r²SCAN gives a (100) surface slab of palladium indium antimonide Pd2InSb (around 8 Å in thickness, indices relative to the ordered structure's axes, outermost In exchanged for Sn) an E_vac − E_F of 4.44 eV.
MS2 predicts that a (001)-oriented rock-salt magnesium sulphide surface in #225 (10.4-Å-thick slab) (remark: doubtful: it includes the strain energy of another functional's geometry) has a γ_surf of 0.47 J m-2.
GGA-PBE gives a (110) surface slab of nickel (film thickness ~7 Å) an E_vac − E_F of 4.47 eV.
GGA-PBEsol predicts that a (100) surface slab of titanium monosilicide (film thickness ~10 Å) has a unit cell dimension a of 3.621 angstrom, a lattice constant b of 4.964 angstrom, an average nearest-neighbor distance of 2.442 angstrom and a geometric thickness (center to center of the outermost atoms) of 8.068 angstrom.
GGA-PBEsol gives Y2PBrCl2 in #47 (remark: doubtful) a near-Fermi-level density of states (DOS, window half-width ≈ 0.4 eV) of 0.232 states/eV per atom.
GGA-PBE gives a sheet of SnGeSe2 in Pmc21 (1 layer) (remark: doubtful) an ionization potential of 4.81 eV.
LDA gives a (100)-oriented tetragonal hafnia surface (7.2-Å-thick slab) (remark: doubtful: it includes the strain energy of another functional's geometry) a γ_surf of 1.45 J m-2.
GGA-PBE gives a (001)-oriented surface of tin hafnium oxide SnHf3O8 in #71 (6.8-Å-thick slab) (remark: doubtful: it includes the strain energy of another functional's geometry) a γ_surf of 0.93 J m-2.
HSE06@PBE predicts that a (11-20)-oriented SnSi3C4 surface in #156 (8.0-Å-thick slab) has an ionization potential of 5.45 eV.
r²SCAN predicts that Ga_Sb^{0} (site 1 of 2) in Ga4PAsSb2 in #1 (supercell size: 32 atoms) has a mean radial displacement of the defect's first coordination shell (positive outward) of -0.163 angstrom and a largest atomic shift in the host crystal of 0.208 angstrom.
r²SCAN predicts that V_Si^{0} in hexagonal pentatantalum trisilicide in #193 (supercell size: 32 atoms) has a near-Fermi-level density of states (DOS, window half-width ≈ 0.4 eV) of 0.562 states/eV per atom.
r2SCAN+rVV10 predicts that a 2D sheet of magnesium tin oxide MgSn3O4 in #25 (layer count 1) (remark: doubtful) has an electron affinity (EA) of 2.68 eV.
GGA-PBE predicts that a (010)-oriented HZO surface in #11 (7.2-Å-thick slab) has an electron affinity (EA) of 2.34 eV.
PBE+D3(BJ) predicts that a 2D sheet of Bi2Sb2S3Te3 in #8 (layer count 1) has a calculated bandgap energy of 0.76 eV.
LDA gives FeNiB2 in Pmn21 (remark: doubtful) a near-Fermi-level density of states (DOS, window half-width ≈ 0.2 eV) of 0.365 states/eV per atom.
GGA-PBEsol gives a (001)-oriented MoPt2-type VNi2 surface (18.8-Å-thick slab) an average nearest-neighbor distance of 2.482 angstrom, a film thickness t from the outermost nuclear positions of 17.44 angstrom and a min. internuclear distance of 2.475 angstrom.
GGA-PBE predicts that a (001)-oriented γ-tellurium dioxide surface (13.2-Å-thick slab) has an ionization potential of 6.92 eV.
r2SCAN+rVV10 gives a neutral Si-on-Ti antisite in TiPtSi in Pnma (24-atom cell, from the pure elements) (remark: doubtful: it includes the strain energy of another functional's geometry) a formation enthalpy of 4.12 eV.
GGA-PBE predicts that a (110) film of Al2Cu (about 8 Å thick, with In for the outermost Al) (remark: doubtful) has a near-Fermi-level density of states (DOS, window half-width ≈ 0.2 eV) of 0.436 states/eV per atom.
rev-vdW-DF2 gives a 2D sheet of Ge4SSeTe2 in #6 (2 monolayers) (remark: doubtful) an electron affinity (EA) of 4.20 eV.
r2SCAN+D3(BJ)-ATM gives Ti substituting for Ta (site 3 of 3) in TaNbO5 in P1 (1 in 6) (remark: doubtful: it includes the strain energy of another functional's geometry) a substitutional energy of 1.99 eV.
GGA-PBEsol gives Nb_W in lithium zirconium tungsten oxide Li2ZrWO6 in #146 (on 1 of 4 sublattice sites) a unit cell dimension a of 5.172 angstrom, a c-axis lattice parameter of 13.93 angstrom, a ⟨d_NN⟩ (dopant site, 6-fold coordination) of 1.985 angstrom and a relative variation of the volume per atom of 0.674 %.
LDA gives V_Pd^{0} in PdSeS in #29 (supercell size: 24 atoms) a near-Fermi-level density of states (DOS, window half-width ≈ 0.4 eV) of 0.278 states/eV per atom.
GGA-PBE predicts that a (010)-oriented Ga2Al3P3As2 surface in #8 (7.8-Å-thick slab) has an ionization potential of 5.44 eV.